U2Ir3Si5 (space group Ibam) | r²SCAN | volume: 16.8 Å³/atom
Fe2CuAl (space group F-43m) | r²SCAN | volume: 12.2 Å³/atom
LaPdZn4Ge2 (space group P4/mmm) | r²SCAN | magnetic moment: 0.00 μB/atom
Y3Ni4B4C3 (space group I4/mmm) | GGA-PBE | formation energy: -0.53 eV/atom
ScMnAl (space group Imma) | r²SCAN | formation energy: -0.40 eV/atom
ScIBr (space group P63mc) | r2SCAN+rVV10 | volume: 29.4 Å³/atom
Ba2BiNiO6 (space group Fm-3m) | r2SCAN+U | largest atomic moment: 1.34 μB | magnetisation: 0.08 T | size of the spin polarisation at Fermi level: 100 % | lead of parallel spins over the best other order: 7 meV per magnetic atom
Sm2Co15Ga2 (space group R-3m) | r²SCAN | density: 8.86 g/cm³ | energy above competing phases: 83 meV/atom | states at Fermi level: 0.65 per eV per atom
Ba2Ag2NiO2Se2 (space group I4/mmm) | r²SCAN | spin polarisation of a current along its best direction: 0.0 % | largest altermagnetic splitting: 0.00 eV | mean altermagnetic splitting: 0.000 eV
PbSnBr4 (space group Pmn21) | HSE | calculated least direct gap: 3.64 eV
KCuCoS2 (space group I-4m2) | r²SCAN | density: 3.83 g/cm³ | energy above competing phases: -6 meV/atom | cohesive energy: 3.82 eV/atom
BaAuTeF (space group Cmme) | r2SCAN+rVV10 | magnetic moment: 0.00 μB/atom
Na2PbI4 (space group C2/m) | r2SCAN+rVV10 | magnetic moment: 0.00 μB/atom
Ti2Pd2Pb (space group P4/mbm) | r²SCAN | formation energy: -0.40 eV/atom
Ni7Be6P2 (space group R-3m) | r²SCAN | calculated band gap: 0.00 eV
Cs3K2V3F11 (space group C2/m) | r2SCAN+U | calculated band gap: 2.49 eV
Ba2LaO2(AsO4) (space group Amm2) | HSE | calculated band gap: 4.44 eV
Li2Ag5F12 (space group Pnnn) | r²SCAN | density: 5.04 g/cm³ | energy above competing phases: 46 meV/atom | cohesive energy: 3.15 eV/atom
NOBr (space group Pnma) | r2SCAN+D4 | magnetic moment: 0.00 μB/atom
LaGdCuO4 (space group Cmcm) | r²SCAN | largest atomic moment: 6.85 μB | magnetisation: 0.00 T | lead of parallel spins over the best other order: -50 meV per magnetic atom
In3SbSeS2 (space group P3m1) | HSE | calculated least direct gap: 0.21 eV
Cu2ZrIn (space group Fm-3m) | r²SCAN | shear modulus: 56 GPa | Young's modulus: 147 GPa
Li3Y2P3 (space group R-3m) | r²SCAN | magnetic moment: 0.00 μB/atom
TaNb2Sn (space group P42/mmc) | GGA-PBE | density: 10.71 g/cm³ | cohesive energy: 6.45 eV/atom | states at Fermi level: 1.22 per eV per atom